First-principles data

PtSe2, nanosheet, parallel bilayer, Se-on-Pt stacking | DFT-PBE | electron affinity χ 4.35 eV
zinc-blende AlAs | DFT (LDA) | modulus of rigidity (Hill average) 40.87 GPa | E_Hill 103.5 GPa | C11 110.5 GPa | C12 55.46 GPa | C44 53.30 GPa | Poisson's ratio νH in the Hill approximation 0.266 [measured: shear modulus = 44 GPa, Young's modulus = 116 GPa, C11 = 119.9 GPa (zincblende), C12 = 57 GPa, C44 = 59.4 GPa (cubic, 298 K), Poisson's ratio = 0.27]